Calculated properties

Compound, Symmetry, Functional, Remark, Highest phonon wavenumber at q = 0 (without LO–TO splitting) [cm-1]
tetragonal GdMnRuSi2, I-4m2, PET-OMat-S (machine-learned potential), without LO-TO splitting, 384
Li3YAs2, P-3m1, GGA-PBEsol, without LO-TO splitting, 453
Zr3TiV2Ge4, Amm2, PET-MAD-S 1.6 (machine-learned potential), without LO-TO splitting, 293
orthorhombic LuZrSi2, Amm2, PET-OMat-S (machine-learned potential), without LO-TO splitting, 358
Be4RuGe, F-43m, GGA-PBEsol, without LO-TO splitting, 792
rhombohedral PdAg6, R-3m, PET-OMat-S (machine-learned potential), without LO-TO splitting, 152
cubic Mn4CuTe8, F-43m, PET-OMat-S (machine-learned potential), without LO-TO splitting, 218
monoclinic Bi2ScS4Cl, C2/m, GGA-PBEsol, without LO-TO splitting, 304